Calculated properties

Formula  System  Method  Remark  Energy of the transition state less that on the clean surface, both relative to the gas [eV]
reaction AlCl3* → AlCl2* + Cl* on Al/Ni-terminated NiAl(110) precovered with 7.5 Cl per nm²  0.94 nm² cell  rev-vdW-DF2  this method missed its lab check on clean surfaces' barriers; the barrier may be too high, as the path starts above the reactants' lowest state; the saddle has no imaginary mode on a rigid slab  1.64
reaction Ru(EtCp)2* → Ru(EtCp)* + (EtCp)* on Ru(0001) precovered with 7.5 O per nm²  1.59 nm² cell  optB88-vdW//rev-vdW-DF2  the same calculation in rev-vdW-DF2 missed its lab check on clean surfaces' barriers; the clean surface's value is doubtful; DFT didn't follow the whole path  -0.01
the reaction C2H2* → 2 CH* on Rh(111) precovered with 23.8 B per nm²  1.01 nm² cell  r2SCAN+rVV10//rev-vdW-DF2  the same calculation in rev-vdW-DF2 missed its lab check on clean surfaces' barriers; the layer has a lower arrangement that the search missed; the surface itself rearranges; counts from the reactant's rearranged layer; the top may be too high, as its layer is in a higher form than the reactant's; the slab's lower magnetic state isn't used; the clean surface's value is doubtful  0.02
reaction Si2H6* → SiH3SiH2* + H* on Si-terminated tetragonal MoSi2(112) precovered with 4.0 N(CH3)2 per nm²  1.24 nm² cell  RPBE//rev-vdW-DF2  the barrier may be too high, as the path starts above the reactants' lowest state; the saddle is mainly another motion than the bond's breaking; it binds differently on the clean surface  1.56
reaction Ir(acac)(CO)2* → Ir(CH3C(O)CC(CH3)O)(CO)2* + H* on Ir(111) precovered with 5.6 CO per nm²  1.61 nm² cell, acac: acetylacetonate  rev-vdW-DF2  this method missed its lab check on clean surfaces' barriers; the clean surface's cell may differ in width  1.00
reaction MoCl* → Mo* + Cl* on Mo(321) precovered with 7.2 Cl per nm²  1.11 nm² cell  RPBE//rev-vdW-DF2  the barrier may be far too high, as the path may not begin at the reactant's lowest pose; the saddle has no imaginary mode on a rigid slab; the layer rearranges into a higher form than its reference, and a lower one may exist  3.12
reaction Al(CH3)3* → Al(CH3)2* + CH3* on Al-terminated θ-CuAl2(001) precovered with 1.6 dmap per nm²  1.83 nm² cell, dmap: 1-dimethylamino-2-propoxide  optB88-vdW//rev-vdW-DF2  the same calculation in rev-vdW-DF2 missed its lab check on clean surfaces' barriers; the layer rearranges into a higher form than its reference, and a lower one may exist; the clean surface's cell may differ in width  0.07
reaction Ni(iPr-dad)2* → Ni(CH3CH(CH3)NCHCHNC(CH3)CH3)(iPr-dad)* + H* on Ni/Si-terminated NiSi(111) precovered with 13.0 Si per nm²  1.54 nm² cell, iPr-dad: 1,4-diisopropyl-1,4-diazabutadiene  optB88-vdW//rev-vdW-DF2  the same calculation in rev-vdW-DF2 missed its lab check on clean surfaces' barriers; the search may have missed a lower arrangement of the layer; it binds differently on the clean surface; the clean surface's cell may differ in width  0.65